Compound	Space group	Case	Method	Remark	Result
Ru⁺ production in the gas phase through e⁻ + RuBr → Ru⁺ + Br + 2e⁻	-	-	r2SCAN-D4//ωB97X-D3(BJ)	not checked against measurements; includes a large, rough spin-orbit shift; an atom's spin-orbit lowering may be too small	thermodynamic threshold (T = 0 K) 10.82 eV
the gas-phase dissociation ZrCl2(OiPr) → ZrCl2 + OiPr	-	-	r2SCAN-D4//ωB97X-D3(BJ)	not checked against measurements	energy required to break the bond at T = 0 K 5.19 eV
F-covered SiO2(0001) (α-quartz, 9.7 F/nm²)	-	etch step (*O)SiF3 + FNO(g) → *ONO + SiF4(g) (FNO breaking the last Si-O back bond; once the site has reacted with 1 HF), supercell cross-section 1.44 nm²	transition-state theory on RPBE//r2SCAN+rVV10	r2SCAN+rVV10 missed its lab check on barriers; a lower path may exist	log10 of the rate of passage through the TS in s⁻¹ per free site from the gas-phase reactant at 1 Torr and 25 °C -32.2; log10 of the rate of passage through the TS in s⁻¹ per free site from the gas-phase reactant at 1 Torr and 250 °C -18.4; log10 of the rate of passage through the TS in s⁻¹ per free site from the gas-phase reactant at 1 Torr and 600 °C -10.8
interstitial O in a non-crystalline In-Ga-Zn mixed oxide (In:Ga:Zn = 5:1:6 by moles of metal)	-	at a site where it rests at charge 0 as a peroxide ion, with O bonded to In at 2.20 Å, In at 2.28 Å, In at 2.55 Å, and O bonded to In at 2.23 Å, In at 2.28 Å, Zn at 2.40 Å	DD-PBE0	a learned potential made the glass; not checked against measurements, and a related check on crystals missed; a single hole may be bound too weakly; one site in one model	charge-state transition level (0/-) under the CBM 0.29 eV; charge-state transition level (0/-) referenced to the VBM 2.68 eV
copper dialuminide (CuAl2)	I4/mcm, no. 140	B(i) defect	RPBE	not checked against measurements	formation energy above that of the most favorable B site, at the Cu-rich extreme where the formation energy of a native defect falls to zero 0.00 eV; formation energy above that of the most favorable B site, at the Al-rich extreme where the formation energy of a native defect falls to zero 0.03 eV; formation energy above that of the most favorable B site, for chemical potentials at the middle of their allowed range 0.00 eV
gas-phase reaction GeH3(OtBu) → GeH2(OtBu) + H	-	-	a collision-limit estimate on CCSD(T)//PBE0-D3(BJ)	not checked against measurements	log10 of the upper limit to the high-pressure-limit rate constant (s⁻¹) at 200 °C -21.8; log10 of the upper limit to the high-pressure-limit rate constant (s⁻¹) at 300 °C -15.0; log10 of the upper limit to the high-pressure-limit rate constant (s⁻¹) at 400 °C -10.3
F dopant at the O site of amorphous In-Ga-O with cation ratio In:Ga = 1:1	-	average of 4 sites where the defect anion has 2 In and 1 Ga neighbors, Fermi level at the CBM, relative to ½F2 and ½O2	HSE06	a learned potential made the glass; not checked against measurements; some sites trap no further electrons	formation energy at charge +1 -0.71 eV
Ti-doped polar orthorhombic HfO2 (Pca2₁) with Ti on 12.5% of cation sites	-	one Hf28Ti4O64 quasi-random supercell as a single-domain (001) film, equibiaxial strain of +2%, Voigt axes set with 1 on the long axis and 3 on the polarization vector counted from the fluorite structure	r2SCAN+rVV10	not checked against measurements	elastic constant C11 103 GPa; elastic constant C22 346 GPa; elastic constant C33 349 GPa; elastic constant C23 89 GPa; elastic constant C13 11 GPa; elastic constant C12 6 GPa
LaPdSb	P63/mmc, no. 194	r2SCAN-relaxed structure	HSE06	without dispersion, so weakly bound layers or chains may lie too far apart; its Fermi surface is small, so slight doping could change this greatly	resistivity–mean free path product for transport along a, constant-λ approximation 123 ×10⁻¹⁶ Ω m²; ρλ along the c axis at constant λ 349 ×10⁻¹⁶ Ω m²; ρλ (constant λ, from direction-averaged σ) 157 ×10⁻¹⁶ Ω m²
CH3C(CH3)NH adsorbed on the Mo(321) surface	-	-	detailed balance with unit sticking on RPBE//rev-vdW-DF2	the same calculation in rev-vdW-DF2 missed its lab check on binding energies	desorption rate constant at 200 °C, log10(k/s⁻¹) 3.2; desorption rate constant at 300 °C, log10(k/s⁻¹) 5.7; desorption rate constant at 400 °C, log10(k/s⁻¹) 7.5
Rh	Fm-3m	cleavage through a sheet of Si on Rh sites in the (111) plane, 4.0 Si per nm² or 1 per 4 primitive cells of the plane, neutral cell, cut between atomic planes 2.19 Å apart	r2SCAN+rVV10 on r2SCAN geometries	the same calculation in r2SCAN missed its lab check	segregation energy per Si atom from the bulk to the relaxed fracture surface (negative for an embrittler) -0.51 eV; change in relaxed work of separation ΔW_sep/W_sep,0 relative to the pure crystal -6.2 %
Si0.5Ge0.5(100)-2×1 with one H per dimer atom, post-adsorption of 2.4 HF/nm²	-	1.23 nm^2 surface supercell	r2SCAN+rVV10	a rebuilt layer, which a real surface needn't reach; from a provisional projection; one random arrangement of the alloy	mean F-Si ICOHP for added F bonded to 1 Si -8.67 eV; average covalent bond order ICOBI between F and Si for newly added F bonded to 1 Si 0.68
surface decomposition of SiClI* to SiCl* + I* on the Si termination of tetragonal-phase MoSi2(112)	-	-	harmonic transition-state theory on r2SCAN+rVV10//rev-vdW-DF2	the same calculation in rev-vdW-DF2 missed its lab check on barriers	log10 of the forward rate constant in s⁻¹ at 200 °C 11.2; log10 of the forward rate constant in s⁻¹ at 300 °C 11.4; log10 of the forward rate constant in s⁻¹ at 400 °C 11.5
gaseous InMe2Et	-	name: ethyldimethylindium	CCSD(T)//ωB97X-D3(BJ)	not checked against measurements	first vertical ionization energy 8.69 eV; adiabatic ionization energy 7.66 eV; electron affinity E(optimized neutral) − E(optimized anion) 0.31 eV; vertical photodetachment energy of the anion 1.01 eV
dissociative (e,2e) reaction of gas-phase CdBr2 leading to neutral CdBr and the Br⁺ ion	-	-	ωB97M-V//ωB97X-D3(BJ)	not checked against measurements	thermodynamic threshold (T = 0 K) 15.13 eV
the gas-phase dissociative ionization e⁻ + SiMeF2 → SiMeF + F⁺ + 2 e⁻	-	-	ωB97M-V//ωB97X-D3(BJ)	not checked against measurements	thermodynamic threshold (T = 0 K) 22.45 eV